DFT results

DFT-r2SCAN gives rhombohedral CsRbSr$_2$F$_6$ in R3, #146 a cell volume per atom of 22.7 A^3/atom.